Simulation summary

With r2SCAN+rVV10, we obtain for polar orthorhombic (Pca21) ZrO2 with V on 12.5% of the cation sites and compensating vacancies on 3.12% of the cation sites (stress-free, one quasi-random Zr27V4O64 cell) an effective coordination number of V of 4.1, an average bond distance of V to its bonded neighbors of 1.785 Å, an effective coordination number of Zr of 6.3, an average bond distance of Zr to its bonded neighbors of 2.127 Å, an effective coordination number of O of 2.9 and an average bond distance of O to its bonded neighbors of 2.056 Å. Calculations on m-Hf$_{0.5}$Zr$_{0.5}$O$_{2}$ (space group P21/c) with substitutional V at 6.25% of cation sites and N at 3.12% of anion sites (stress-free, one quasi-random Hf15Zr15V2O62N2 cell) with r2SCAN+rVV10 yield an effective coordination number of V of 3.1, an average bond distance of V to its bonded neighbors of 1.771 Å, an effective coordination number of Hf of 6.7, an average bond distance of Hf to its bonded neighbors of 2.129 Å, an effective coordination number of Zr of 6.7 and an average bond distance of Zr to its bonded neighbors of 2.137 Å. With r2SCAN+rVV10, we obtain for tetragonal (P42/nmc) ZrO2 with V on 12.5% of the cation sites and N on 6.25% of the anion sites (stress-free, one quasi-random Zr28V4O60N4 cell) (remark: the tetragonal cell is distorted, and is tetragonal only on average) an effective coordination number of V of 4.1, an average bond distance of V to its bonded neighbors of 1.805 Å, an effective coordination number of Zr of 6.3, an average bond distance of Zr to its bonded neighbors of 2.135 Å, an effective coordination number of O of 3.0 and an average bond distance of O to its bonded neighbors of 2.095 Å. With r2SCAN+rVV10, we obtain for anatase TiO$_{2}$ co-doped with 2 V on Ti and 2 N on O sites per 8 formula units (lowest arrangement found, stress-free, space group P21) (remark: not checked against measurements) an effective coordination number of V of 4.3, a maximum displacement d$_{max}$ of V from its ideal site of 0.31 Å, a maximum displacement d$_{max}$ of O from its ideal site of 0.07 Å and a maximum displacement d$_{max}$ of N from its ideal site of 0.21 Å.